We ran rev-vdW-DF2 on a nanosheet of Pt$_3$Te$_2$ (No. 139) (1 layer) (remark: doubtful: it includes the strain energy of another functional's geometry) and found that its E$_{form}$ is 0.10 eV atom⁻¹.

When Ga$_2$Ta$_3$ (No. 127) is calculated with RPBE (remark: doubtful: it includes the strain energy of another functional's geometry), the E$_{form}$ is -0.20 eV atom⁻¹.

When W2MoSi6 (C222) is calculated with MS2 (remark: doubtful: it includes the strain energy of another functional's geometry), the E$_{form}$ is -0.20 eV atom⁻¹.

We ran PET-OMAD-S (machine-learned potential) on CuAg$_3$Cl$_4$ (No. 215) and found that its E$_{form}$ is -0.40 eV atom⁻¹.

When ordered Si$_{1.5}$Ge$_{1.5}$N$_4$ (No. 6) is calculated with DFT (PBEsol) (remark: doubtful), the E$_{form}$ is -0.72 eV atom⁻¹.

We ran DFT (PBE) on ordered YGaAl$_{0.5}$In$_{0.5}$N$_3$ (No. 1) and found that its E$_{form}$ is -0.81 eV atom⁻¹.

We ran MACE-MPA-0 (machine-learned potential) on In$_2$SnPb (No. 122) and found that its E$_{form}$ is 0.07 eV atom⁻¹.

When FeBi$_2$Se$_4$ (No. 166) is calculated with DFT-LDA, the E$_{form}$ is -0.20 eV atom⁻¹.

We ran DFT (PBE) on ilmenite CdSnO$_3$ (remark: doubtful: it includes the strain energy of another functional's geometry) and found that its E$_{form}$ is -1.31 eV atom⁻¹.

We ran RPBE on cotunnite-type SrH2 (Pnma) (remark: doubtful: it includes the strain energy of another functional's geometry) and found that its E$_{form}$ is -0.46 eV atom⁻¹. As measured, it has a formation enthalpy of -180 kJ/mol (orthorhombic).

When WGeSi (No. 12) is calculated with DFT (PBEsol) (remark: doubtful: it includes the strain energy of another functional's geometry), the E$_{form}$ is -0.21 eV atom⁻¹.

We ran DFT (PBE) on ordered Sn$_2$SbBr$_{0.75}$Cl$_{0.25}$ (No. 166) and found that its E$_{form}$ is -0.29 eV atom⁻¹.